MoSi2 (I4/mmm), C11b structure, under a constant hydrostatic pressure of 8 GPa, in shear on (110) along [1-11], other stresses relaxed, stress and strain counted from the hydrostatic state by PBEsol -> true stress in shear at 1.4% strain 2.83 GPa, true stress in shear at 3.5% strain 7.04 GPa, true stress in shear at 7% strain 13.7 GPa, true stress in shear at 10.5% strain 19.7 GPa, true stress in shear at 14% strain 24.7 GPa, true stress in shear at 17.5% strain 28.6 GPa